Computed values

compound  system  method  remark  result
m-ZrO2(-111) fluorinated to 18.0 F per nm²  ligand transfer F* + SnCl4 → Cl* + SnFCl3, which hands Cl to a top Zr atom (originally bonded to 5 F and 3 O), surface unit cell of 1.33 nm²  r²SCAN+rVV10  the ligand ends on another atom; the starting site has a lower form; the surface is metastable, as it has a lower form  zero-point energy correction to the reaction energy, from separated reactants to separated products -0.01 eV
a-HfSiO4  reaction Hf-O + HBr → Hf-Br + H-O of one molecule with one Hf-O bond, for one 2.11 Å bond chosen as representative, with 6 O around the Hf under attack and 1 Si plus 2 Hf around the leaving O, at 92° and 135° to the bond  r²SCAN+rVV10  a learned potential made the glass; other bonds change too; the attacked bond doesn't fully break  ZPE correction to the reaction energy (from the gas-phase molecule and pristine glass) 0.16 eV
amorphous SiBCN containing 8 atomic percent hydrogen (modeled as Si28B24N54C8H10)  reaction Si-C + CH3OH → Si-OCH3 + H-C of one molecule with one Si-C bond, one bond chosen for a low TS, 1.93 Å long, coordination 3 N + 1 C at the attacked Si and 2 B + 2 Si at the leaving C, angles to the bond at that C 95°, 112°, 129°  r²SCAN+rVV10  the glass is a bond-switching model; other bonds change too; this glass's gap and easiest reactions may be those of defects  ZPE correction to the reaction energy (from the gas-phase molecule and pristine glass) 0.11 eV
a-Si2N2O  reaction Si-N + HCl → Si-Cl + H-N of one molecule with one Si-N bond, a single typical 1.72 Å bond between the attacked Si (bound to 4 N) and the leaving N (bound to 3 Si, angles to the bond 118° and 128°)  r²SCAN+rVV10  a learned potential made the glass; other bonds change too; the molecule splits at another bond first; the attacked bond doesn't fully break  ZPE correction to the reaction energy (from the gas-phase molecule and pristine glass) 0.17 eV
Ge(100)(2×1)-F, one F atop each dimer atom  etch step (*Ge)2(*GeF)GeF + F(g) → (*Ge)(*GeF)GeF2 + *Ge• (F• breaking the Ge-Ge back bond), surface unit cell of 1.28 nm²  r²SCAN+rVV10  a structure isn't fully relaxed; its electronic state is in doubt  ZPE(product) − ZPE(separated reactants) 0.04 eV
otherwise uncovered (10-10) surface of InN  reaction Al(CH3)2* + H* → AlCH3* + CH4(g) (elimination from an adsorbed fragment; the group's CH3 leaves with the other site's H) at two bonded surface atoms (In-H and N-Al(CH3)2), surface cell area 1.61 nm²  r²SCAN+rVV10  the initial surface has a lower form; the surface rearranged as it relaxed  zero-point energy correction to the reaction energy to the separated products 0.07 eV
a-La2O3  reaction La-O + H2 → La-H + H-O of one molecule with one La-O bond, one reaction site selected for a low transition state, bond length 2.44 Å, 6 O on the attacked La, 4 La on the leaving O, angles to that bond at O of 90°, 119° and 137°  r²SCAN+rVV10  a learned potential made the glass; other bonds change too; the attacked bond doesn't fully break  ZPE correction to the reaction energy (from the gas-phase molecule and pristine glass) 0.18 eV
(-111) surface of monoclinic HfO2, hydroxylated with 2.3 terminal and 2.3 bridging OH per nm²  reaction O-HfCl3* + O → O-HfOCl2* + Cl (ligand's substitution by a radical; following O-H* + HfCl4 → O-HfCl3* + HCl; the grafted Hf is bonded to two O and one OH of the surface), 1.31 nm² surface cell  r²SCAN+rVV10  -  zero-point energy correction to the reaction energy (separated reactants to separated products) 0.02 eV
Si(110) with a single hydrogen atom chemisorbed on each first-layer silicon atom  etch step (*Si)(*SiH)Si(OH)2 + H2O(g) + NH3(g) → (*Si)Si(OH)3 + *SiH2 + NH3(g) (H2O breaking the Si-Si chain bond, with NH3 as the proton's relay; once the site has reacted with 1 H2O), 1.25 nm² supercell  r²SCAN+rVV10  other bonds change too  zero-point energy correction to the reaction energy from separated reactants to separated products 0.03 eV
hydrogenated amorphous carbon with 36 atomic percent hydrogen (simulated as C96H54)  reaction C=C + HBr → C(Br)-CH of one molecule with one C=C bond, at one 1.35 Å bond picked for a low transition state, with the attacked C bonded to 1 H and 2 C, and the double bond's other C to 1 H and 2 C at angles of 118° and 125° to the bond  r²SCAN+rVV10  the glass is a bond-switching model  ZPE correction to the reaction energy (from the gas-phase molecule and pristine glass) 0.18 eV
a-SnO2  reaction Sn-O + HBr → Sn-Br + H-O of one molecule with one Sn-O bond, local geometry of one bond selected for a low transition state: length 2.04 Å, Sn–O–Sn angles involving it 100° and 121°, 6 O nearest neighbours at the attacked Sn, 3 Sn at the leaving O  r²SCAN+rVV10  a learned potential made the glass; other bonds change too; the molecule splits at another bond first; the attacked bond doesn't fully break  ZPE correction to the reaction energy (from the gas-phase molecule and pristine glass) 0.14 eV
hydroxylated α-Al2O3(0001), with 15.3 bridging OH per nm²  etch step *Al + *OH + HF(g) + H2O(g) → *Al-F + H2O(g) + H2O(g) (HF turning OH into H2O, with H2O as the proton's relay), 1.37 nm² cell  r²SCAN+rVV10  a surface atom is also pulled from its site  zero-point energy correction to the reaction energy, from separated reactants to separated products -0.02 eV
β-Si3N4(0001) with 6.0 × 10¹⁴ NH2/cm² and 6.0 × 10¹⁴ NH/cm²  etch step (*N)2(*NH)Hf(NH2) + HF(g) → (*N)2(*NH)HfF + NH3(g) (HF replacing NH2; Hf in place of the reacting Si atom; the site also has a dative bond to *NH), 1.50 nm² supercell  r²SCAN+rVV10  -  zero-point energy correction to the reaction energy from separated reactants to separated products 0.07 eV
a-Hf2Si2O5N2  reaction Hf-N + H2 → Hf-H + H-N of one molecule with one Hf-N bond, one site chosen for a low TS energy: bond length 2.05 Å, Hf under attack bound to 4 O and 1 N, departing N bound to 1 Si and 2 Hf at 99° and 122° from the bond  r²SCAN+rVV10  a learned potential made the glass; other bonds change too; the attacked bond doesn't fully break  ZPE correction to the reaction energy (from the gas-phase molecule and pristine glass) 0.27 eV
amorphous Zn2SiO4  reaction Zn-O + HCl → Zn-Cl + H-O of one molecule with one Zn-O bond, at one 2.04 Å bond picked for a low transition state, with the attacked Zn bonded to 5 O, and the leaving O to 1 Si and 2 Zn at angles of 104° and 125° to the bond  r²SCAN+rVV10  a learned potential made the glass; other bonds change too; the molecule falls apart with no barrier; includes a settling of the glass itself  ZPE correction to the reaction energy (from the gas-phase molecule and pristine glass) 0.15 eV
H-containing amorphous SiOCN (11 at.% H, simulated as Si40O40N18C10H14)  reaction Si-O + CH3OH → Si-OCH3 + H-O of one molecule with one Si-O bond, attack at the Si of one SiO3C1 unit, 1.6 Å bond taken as typical, leaving O shared by 2 Si with a bridging angle of 120°  r²SCAN+rVV10  the glass is a bond-switching model; other bonds change too; the attacked bond doesn't fully break  ZPE correction to the reaction energy (from the gas-phase molecule and pristine glass) 0.10 eV
a-AlN  reaction Al-N + CH3OH → Al-OCH3 + H-N of one molecule with one Al-N bond, one reaction site selected for a low transition state, bond length 1.86 Å, 4 N on the attacked Al, 4 Al on the leaving N, angles to that bond at N of 86°, 107° and 162°  r²SCAN+rVV10  a learned potential made the glass; other bonds change too; the molecule falls apart with no barrier; the attacked bond doesn't fully break  ZPE correction to the reaction energy (from the gas-phase molecule and pristine glass) 0.12 eV
(110) surface of tungsten carrying 0.9 F per nm² on the terrace  etch step *WF5 + *F → WF6(g) (the W is an adatom, and takes F from the terrace), surface unit cell of 1.13 nm²  r²SCAN+rVV10  the initial surface has a lower form  zero-point correction to the reaction energy to the separated products 0.02 eV
Si0.5Ge0.5(100)-(2×1), with one F on each dimer atom  etch step (*GeF)(*Si)2SiF + H(g) → (*Si)2SiHF + *GeF• (H• breaking the Si-Ge dimer bond, from the Si side), at a site with one Si that starts bonded to F at 1.60, Si at 2.35, Si at 2.36 and Ge at 2.47 Å, whose 2.47 Å bond breaks, 1.22 nm² cell  r²SCAN+rVV10  one random arrangement of the alloy  ZPE(product) − ZPE(separated reactants) 0.20 eV
α-cristobalite SiO2(101) with 4.9 single silanols per nm²  reaction O-Si(OEt)3* + OH → O-Si(OEt)2(OCHMe)* + H2O (hydrogen abstraction by a radical; following O-H* + Si(OEt)4 → O-Si(OEt)3* + EtOH; the grafted Si is bonded to one O of the surface), 1.63 nm² cell  r²SCAN+rVV10  -  zero-point energy correction to the reaction energy (separated reactants to separated products) -0.05 eV
a-InGaZnO4  reaction Zn-O + H2 → Zn-H + H-O of one molecule with one Zn-O bond, local environment of one typical 2.06 Å bond: 5 O around the attacked Zn, 2 Zn and 2 In around the departing O, with angles of 84°, 115° and 138° to the bond at the latter  r²SCAN+rVV10  a learned potential made the glass; other bonds change too; reducing the cations instead may be far more favourable  ZPE correction to the reaction energy (from the gas-phase molecule and pristine glass) 0.25 eV
amorphous In2O3  reaction In-O + HBr → In-Br + H-O of one molecule with one In-O bond, at one 2.06 Å bond picked for a low transition state, with the attacked In bonded to 5 O, and the leaving O to 3 In at angles of 119° and 122° to the bond  r²SCAN+rVV10  a learned potential made the glass; other bonds change too; the molecule falls apart with no barrier; the attacked bond doesn't fully break; includes a lasting rearrangement of the glass  ZPE correction to the reaction energy (from the gas-phase molecule and pristine glass) 0.17 eV
(110) CuCl  ligand transfer Cl* + Al(CH3)3 → CH3* + AlCl(CH3)2, which hands CH3 to a top Cu atom (originally bonded to 3 Cl), surface unit cell of 1.60 nm²  r²SCAN+rVV10  the product has a lower form; the whole slab distorted, so it may not be the real surface  zero-point energy correction to the reaction energy, from separated reactants to separated products 0.03 eV
clean AlSb(110)  reaction Ga(CH3)3(g) → Ga(CH3)2* + CH3* (dissociative adsorption; Ga(CH3)2 goes to the Sb atom and CH3 to the Al atom) at two bonded surface atoms (bare Al and bare Sb), 1.61 nm² cell  r²SCAN+rVV10  -  ZPE contribution to the overall reaction energy, from the separated reactants to the product 0.04 eV